First-principles data

DD-RSH-CAM run on aluminum antimonide, Au at an interstitial site finished: r_min(Au–Al), charge state q = +1 = 2.60 Å, r_min(Au–Al), charge state q = 0 = 2.65 Å, r_min(Au–Al), charge state q = -1 = 2.60 Å